Simulation summary

| formula | system | theory | remark | result |
|---|---|---|---|---|
| Hf$_{0.5}$Zr$_{0.5}$O$_{2}$ + 12.5 at.% Dy (cation basis), orthorhombic Pbca, antipolar, with 3.12% of O sites empty to balance the dopant charge | stress-free, one quasi-random Hf14Zr14Dy4O62 cell | HSE06 on r2SCAN+rVV10 geometries | not checked against measurements; 4f levels left out | calculated band gap (counting any defect levels) 5.31 eV |
| centrosymmetric orthorhombic (Pbcn) HfO$_{2}$ with Ca dopants on 3.12% of the metal sites and dopant-compensating vacancies on 1.56% of the O sites | clamped to the polar phase's (001) plane at -3% biaxial strain, in its own lowest orientation, one quasi-random Hf31CaO63 cell | HSE06 on r2SCAN+rVV10 geometries | not checked against measurements | calculated band gap (counting any defect levels) 5.19 eV |
| polar orthorhombic Hf$_{0.5}$Zr$_{0.5}$O$_{2}$ whose cation sites are 6.25% La and 3.12% Ge, with 1.56% of the O sites vacant to compensate | stress-free, one quasi-random Zr15Hf14La2GeO63 cell | LDA | not checked against measurements | calculated band gap (counting any defect levels) 3.17 eV |
| CaZrO$_{3}$ crystallized as a defect pyrochlore | stress-free, space group Fd-3m | HSE06 on r2SCAN+rVV10 geometries | not checked against measurements; the defect-pyrochlore cell is probably only metastable; the defect-pyrochlore cell's phonons weren't tested | calculated band gap 1.63 eV |
| wurtzite AlN with oxygen substituted on 12.5% of anion sites and a compensating cation-vacancy concentration of 4.17% of cation sites | stress-free, Al46N42O6 cell | HSE06 on r2SCAN+rVV10 geometries | this method missed its lab check | calculated band gap (counting any defect levels) 4.52 eV |
| P21/c Hf$_{0.5}$Zr$_{0.5}$O$_{2}$ with 12.5% of the cations replaced by Yb, charge-balanced by O vacancies at 3.12% site concentration | stress-free, one quasi-random Hf14Zr14Yb4O62 cell | GGA-PBEsol | not checked against measurements; 4f levels left out | calculated band gap (counting any defect levels) 3.58 eV |
| polar orthorhombic (Pca2_1) HfO$_{2}$, Si on 6.25% of cation sites, uncompensated O vacancies on 3.12% of O sites | stress-free, one quasi-random Hf30Si2O62 cell, uniform polarization reversal with oxygen crossing the cation planes, through Pbcm | HSE06 on r2SCAN+rVV10 geometries | - | calculated band gap (at the transition state) 1.73 eV |
| tetragonal ZrO$_{2}$:In,Ta (P42/nmc, 6.25% In and 6.25% Ta relative to all cations) | stress-free, one quasi-random Zr28In2Ta2O64 cell | LDA | not checked against measurements | calculated band gap (counting any defect levels) 3.80 eV |
| LaLuO$_{3}$ crystallized in a perovskite lattice | (001) film at +2% biaxial strain, space group P21/m | DD-PBE0 on r2SCAN+rVV10 geometries | not checked against measurements; 4f levels left out | calculated band gap 6.93 eV |
| layered hexagonal (held flat) Al0.67Sc0.33N with La on 8.33% of the cation sites | clamped to the wurtzite phase's (0001) plane at +1% biaxial strain, one quasi-random Al28Sc16La4N48 cell | HSE06 on r2SCAN+rVV10 geometries | this method missed its lab check | calculated band gap (counting any defect levels) 2.15 eV |
| tetragonal (P42/nmc) Hf0.5Zr0.5O2 with Sn on 6.25% of the cation sites | clamped to the polar phase's (001) plane at 0% biaxial strain, in its own lowest orientation, one quasi-random Hf15Zr15Sn2O64 cell | r2SCAN+rVV10 | not checked against measurements | calculated band gap (counting any defect levels) 4.70 eV |
| polar orthorhombic (Pca21) ZrO2 with Sr on 6.25% of the cation sites and compensating vacancies on 3.12% of the O sites, with the dopants filling adjacent cation planes in turn, normal to the polar phase's c axis | stress-free, Zr30Sr2O62 cell, uniform polarization reversal with the polar and spacer layers swapping roles | HSE06 on r2SCAN+rVV10 geometries | - | calculated band gap (at the transition state) 4.72 eV |